First-principles data

Task: estimate the PBEsol ΔSCF on r²SCAN+rVV10 geometries result for a surface Ti atom (bonded to 5 O, and to O of the adsorbate; 1.6 Å below the adsorbate-free surface's top heavy atom; one of 3 alike) beside intact adsorbed Hf(OMe)4 on hydroxylated (001) surface of anatase TiO₂ with 4.7 terminal OH groups per nm² (θ = 0.78 nm⁻²) (remark: its lab check passed, but had no case like this; the real surface's full reconstruction is left out; less sure for a transition metal in a compound).
Answer: ΔE_B(Ti 2p3/2) relative to the substrate line -0.11 eV